According to DFT (r2SCAN), a (0001)-oriented MgAl2Si2 surface [P-3m1] has an E_vac − E_F of 2.95 eV.
According to DFT (r2SCAN), a (111)-oriented TaW2B surface [Pmmn] has an E_vac − E_F of 4.70 eV.